Calculated properties

According to SCAN, Hf3ScN4 [Pm-3m] (remark: doubtful: it includes the strain energy of another functional's geometry) has a formation energy from the elements of -2.08 eV/atom.
At the DFT (LDA) level, YScTa2O8 (yttrium scandium tantalum oxide) [P2] shows a formation energy from the elements of -3.60 eV/atom.
According to PET-MAD-S 1.6 (machine-learned potential), intermetallic MgPd3 [I4/mmm] has a formation energy from the elements of -0.46 eV/atom.
At the PET-OMat-S (machine-learned potential) level, intermetallic TaRuRhAl [P4mm] shows a formation energy from the elements of -0.67 eV/atom.
According to DFT-PBE, LuAuGe (lutetium gold germanide) [P63mc] has a formation energy from the elements of -0.75 eV/atom.
According to DFT-PBEsol, intermetallic La3Cd2Hg [P-3m1] has a formation energy from the elements of -0.39 eV/atom.
According to PET-OMAD-S (machine-learned potential), RuCuTi2 [P4/mmm] has a formation energy from the elements of -0.37 eV/atom.
At the PET-OMAD-S (machine-learned potential) level, B4P3N [Cm] shows a formation energy from the elements of -0.32 eV/atom.
At the SevenNet-l3i5 (machine-learned potential) level, intermetallic WMo3 [P2/m] shows a formation energy from the elements of -0.03 eV/atom.
At the DFT-PBEsol level, HfTaC (hafnium tantalum carbide) [R3m] shows a formation energy from the elements of -0.61 eV/atom.
According to DFT-PBEsol, InAlN2 (indium aluminum nitride) [R3m] has a formation energy from the elements of -0.65 eV/atom.
According to DFT-PBEsol, Al6P5N [P31m] has a formation energy from the elements of -0.66 eV/atom.